First-principles data

Q: What does r2SCAN give for ThNi$_{2}$ (space group Fd$\bar{3}$m, cubic)?
A: The bulk elastic modulus is 138 GPa.

Q: What does MACE-MPA-0+D3(BJ) (machine-learned potential) give for Ba$_{3}$HfTi$_{2}$O$_{9}$ (space group Amm2, orthorhombic)?
A: The bulk elastic modulus is 130 GPa.

Task: estimate the PBE result for Mg$_{2}$GeSiN$_{4}$ (space group Pc, monoclinic) (uniaxial [001] strain of +1.5%).
Answer: mean atomic volume 11.5 Å3/atom

Q: What does MACE-MPA-0 (machine-learned potential) give for TiTaCo$_{6}$ (space group P4/mmm, tetragonal)?
A: The Voigt–Reuss–Hill shear modulus is 97.41 GPa, the Young's modulus (Voigt–Reuss–Hill average) is 253.2 GPa, the C$_{11}$ is 298.3 GPa, the C$_{12}$ is 162.8 GPa, the C$_{13}$ is 178.3 GPa and the C$_{33}$ is 263.7 GPa.

Task: estimate the PBE result for PdPt$_{3}$Ge$_{2}$Si$_{2}$ (space group Pm, monoclinic) (-2.4% equibiaxial strain in (001)).
Answer: mean atomic volume 15.7 Å3/atom

Task: estimate the WC result for h-ScN (space group P63/mmc) (-2% uniaxial strain along [0001]) (remark: doubtful: it includes the strain energy of another functional's geometry).
Answer: strain energy 6.341 meV per atom

Task: estimate the HSE06@PBE result for Ba3HfSn2O9 (space group P4/mmm).
Answer: theoretical minimum direct band gap 3.448 eV

Q: What does PBE give for a nanosheet of MoSeTe (biaxially strained in plane by +1.5%)?
A: The workfunction is 4.64 eV.